formula & space group & theory & remark & energy of mixing from ScPt2Ni and NbPt2Ni in the P4/mmm structure [meV/atom] \\
\hline
monoclinic intermetallic Sc$_{2}$NbPt$_{6}$Ni$_{3}$ & C2/m & vdW-DF-cx & doubtful: it includes the strain energy of another functional's geometry & -74.19 \\